Computed values

PBEsol gives the (010) surface plane of Ti2HgBr4 in C2/m (5.2 Å thin film) a surface energy of 0.3 J/m².